Computed values

Crystal & Symmetry & Case & Theory & Result \\
\hline
IrPS & Pmn21 & - & PET-OMat-S+D3(BJ) (machine-learned potential) & formation energy from the elements -0.82 eV per atom \\
ordered Ga$_{0.2}$Al$_{0.8}$N & I4/m & uniaxial [001] strain of +1.5% & AM05 & computed bandgap 3.23 eV \\